Simulation summary

Zr3NbC4 [R-3m], (11-20) facet, 8.2 Å film | GGA-PBE | mean nearest-neighbor separation: 2.212 Å | distance between the top and bottom atomic planes of the slab: 6.489 Å | minimum distance between any two atoms: 2.085 Å
CaCdI4 [P2/m], ultrathin sheet, 2 layers | PBE+D3(BJ) | mean nearest-neighbor separation: 3.038 Å | thickness between the outermost atoms: 10.53 Å | average spacing between adjacent layers: 6.924 Å
CaGa2As2 [R-3m], (11-20) surface, 6.1 Å film | GGA-PBE | mean nearest-neighbor separation: 2.535 Å | distance between the top and bottom atomic planes of the slab: 4.276 Å | minimum distance between any two atoms: 2.374 Å
Ti4NbN5 [Immm], (001) facet, 22.6 Å film | GGA-PBEsol | mean nearest-neighbor separation: 2.070 Å | distance between the top and bottom atomic planes of the slab: 21.01 Å | minimum distance between any two atoms: 1.942 Å
cadmium telluride, slab model of the (110) surface, about 12 Å thick, with S for the outermost Te | GGA-PBE | mean nearest-neighbor separation: 2.684 Å | thickness between the outermost atoms: 8.865 Å | distance from a substituted site to the nearest host atom in the film: 2.550 Å
magnesium phosphide [Pn-3m], (111) facet, 10.4 Å film | r²SCAN | mean nearest-neighbor separation: 2.530 Å | distance between the top and bottom atomic planes of the slab: 7.936 Å | minimum distance between any two atoms: 2.446 Å
Ta2O5 [Cmmm], (010) surface, 19.5 Å film | GGA-PBEsol | mean nearest-neighbor separation: 1.932 Å | distance between the top and bottom atomic planes of the slab: 17.52 Å | minimum distance between any two atoms: 1.880 Å
ordered Cd0.5Zn0.5Te [Cm], (010) facet, 4.4 Å film | r²SCAN | mean nearest-neighbor separation: 2.623 Å | distance between the top and bottom atomic planes of the slab: 2.902 Å | minimum distance between any two atoms: 2.563 Å
α-cristobalite silica, (001) facet, 21.1 Å film | GGA-PBEsol | mean nearest-neighbor separation: 1.606 Å | distance between the top and bottom atomic planes of the slab: 20.15 Å | minimum distance between any two atoms: 1.519 Å
B1 manganese(II) oxide, (110) facet, 9.4 Å film | GGA-PBE (remark: not the ground state) | mean nearest-neighbor separation: 2.131 Å | distance between the top and bottom atomic planes of the slab: 7.658 Å | minimum distance between any two atoms: 2.043 Å
lead(II) iodide [Cmce], ultrathin sheet, 2 layers | rev-vdW-DF2 | mean nearest-neighbor separation: 3.245 Å | thickness between the outermost atoms: 11.06 Å | average spacing between adjacent layers: 7.245 Å
ordered Sc0.5In0.5N [R-3m], (11-20) facet, 4.9 Å film | GGA-PBE | mean nearest-neighbor separation: 2.204 Å | distance between the top and bottom atomic planes of the slab: 3.353 Å | minimum distance between any two atoms: 2.096 Å